First-principles data

The Li-Pt pair (Li<sub>i</sub>–Pt<sub>Si</sub>) in Si (elemental silicon) (charge -1, spin 1, about Cs symmetry, nucleus: Pt with 4 Si at 2.32 to 2.35 Å and 1 Li at 2.45 Å, part of the defect and with the most spin) was studied in DD-PBE0 on HSE06 geometries (remark: transition-metal guests' couplings missed their lab check; the ground state is unsure; sensitive to the k-mesh; rough, as it's sensitive to the k-mesh; the orbital term is left out, and may be large), where its axial component (A<sub>∥</sub> − A<sub>iso</sub>)/2 of the ¹⁹⁵Pt hyperfine tensor equals -104 MHz.
Within r²SCAN on HSE06 geometries, Pt at the Si position in zincblende carborundum (3C polytype, charge +1, spin 1/2, about C1 symmetry, nucleus: Pt with 4 C at 2.01 to 2.03 Å, part of the defect and with the most spin) (remark: transition-metal guests' couplings missed their lab check; the orbital term is left out, and may be large; in a test radical the isotropic part was over 25% off the all-electron value) is found to have an axial component (A<sub>∥</sub> − A<sub>iso</sub>)/2 of the ¹⁹⁵Pt hyperfine tensor of 306 MHz.